monoclinic hafnium dioxide in P21/c, #14, complex of an oxygen vacancy and a tungsten-on-hafnium substitution, charge -1, spin 3/2, on the O site with 3 Hf at a mean 2.08 Å, about C1 symmetry, nucleus: O with 3 Hf at 2.08 to 2.14 Å, 2.82 Å from the atom with the most spin by hybrid DFT (HSE06) -> spin-up minus spin-down p occupation in the atom's PAW sphere 0.011 electrons
monoclinic ZrO2 in P21/c, Sr on Zr's site next to a vacancy of O, charge +1, spin 1/2, on the O site with 3 Zr at a mean 2.09 Å, about C1 symmetry, nucleus: O with 3 Zr at 2.17 to 2.34 Å and 1 O at 2.24 Å, with the most spin by hybrid DFT (HSE06) (remark: this charge is never the stable one) -> spin-up minus spin-down p occupation in the atom's PAW sphere 0.610 electrons
alpha-aluminium oxide in R-3c, #167, complex of a silicon-on-aluminum substitution and a carbon-on-oxygen substitution, charge +2, spin 1/2, about C1 symmetry, nucleus: O with 4 Al at 1.83 to 1.99 Å, 2.51 Å from the atom with the most spin by hybrid DFT (HSE06) -> spin-up minus spin-down p occupation in the atom's PAW sphere 0.043 electrons
hafnium zirconate in Pc, #7, complex of an yttrium-on-hafnium substitution and a titanium-on-hafnium substitution, polar orthorhombic phase, Hf and Zr in alternate (001) planes, charge 0, spin 1/2, about C1 symmetry, nucleus: O with 1 Ti at 1.87 Å, 1 Zr at 2.25 Å and 1 Y at 2.55 Å, 2.26 Å from the atom with the most spin by hybrid DFT (HSE06) (remark: a lower, rearranged state exists) -> spin-up minus spin-down p occupation in the atom's PAW sphere 0.315 electrons
w-aluminium nitride, complex of a zinc-on-aluminum substitution and a zinc-on-aluminum substitution, charge -1, spin 1/2, about Cs symmetry, nucleus: N with 3 Al at 1.85 to 1.88 Å and 1 Zn at 2.00 Å, 3.21 Å from the atom with the most spin, mean of 2 alike by hybrid DFT (HSE06) -> spin-up minus spin-down p occupation in the atom's PAW sphere 0.042 electrons
indium gallium zinc oxide in P2/m, #10, complex of an indium vacancy and a nitrogen-on-oxygen substitution, Ga and Zn ordered in rows, charge +1, spin 1/2, on the In site with 6 O at a mean 2.19 Å and the O site with 1 Ga and 3 In at a mean 2.15 Å, about C1 symmetry, nucleus: O with 1 N at 1.37 Å and 2 In at 2.21 to 2.26 Å, 1.37 Å from the atom with the most spin by hybrid DFT (HSE06) -> spin-up minus spin-down p occupation in the atom's PAW sphere 0.100 electrons
hexagonal boron nitride, complex of a silicon-on-boron substitution and a magnesium-on-boron substitution, at the measured lattice, charge +1, spin 1/2, about C1 symmetry, nucleus: N with 1 B at 1.39 Å, 1 Si at 1.63 Å and 1 Mg at 1.97 Å, 2.6 Å from the atom with the most spin by hybrid DFT (HSE06) -> spin-up minus spin-down p occupation in the atom's PAW sphere 0.079 electrons
zircon-type hafnium orthosilicate, manganese-on-hafnium substitution, charge +1, spin 2, about Cs symmetry, nucleus: O with 1 Si at 1.65 Å, 1 Mn at 1.90 Å and 1 Hf at 2.38 Å, 1.9 Å from the atom with the most spin by hybrid DFT (HSE06) (remark: the ground state is unsure) -> spin-up minus spin-down p occupation in the atom's PAW sphere -0.012 electrons